{"compound": "SnGe7 (tin germanide)", "space_group": "#156", "system": "Al_{Sn} center, 1 out of 4", "method": "DFT (PBEsol)", "energy of substitution [eV]": -0.07}
{"compound": "TaW2MoN4 (tantalum tungsten molybdenum nitride)", "space_group": "#164", "system": "Nb_{Ta} center, 1 out of 4", "method": "r2SCAN meta-GGA", "energy of substitution [eV]": -0.27}
{"compound": "BaNaP6 (barium sodium phosphide)", "space_group": "#8", "system": "Hf_{Na} center, 1 out of 4", "method": "DFT-LDA", "remark": "doubtful: it includes the strain energy of another functional's geometry", "energy of substitution [eV]": -0.13}
{"compound": "In3Al3P2Sb4", "space_group": "P3m1", "system": "N substituting for P (next to 4 In), 1 in 6", "method": "DFT (PBE)", "energy of substitution [eV]": 1.66}
{"compound": "GaInPSb", "space_group": "#6", "system": "Cd_{In} center (site 1 of 2), 1 out of 8", "method": "DFT (PBEsol)", "energy of substitution [eV]": 0.23}
{"compound": "D0c AlPt3", "system": "Ge_{Al} center, 1 out of 8", "method": "r2SCAN meta-GGA", "remark": "doubtful: it includes the strain energy of another functional's geometry", "energy of substitution [eV]": 1.64}
{"compound": "HfSn3O8 (hafnium tin oxide)", "space_group": "#12", "system": "S_{O} center (site 3 of 3), 1 out of 16", "method": "DFT-LDA", "energy of substitution [eV]": 4.14}
{"compound": "Al3PAs2", "space_group": "Imm2", "system": "Ge substituting for P, 1 in 5", "method": "PET-OMat-S (machine-learned potential)", "energy of substitution [eV]": 1.99}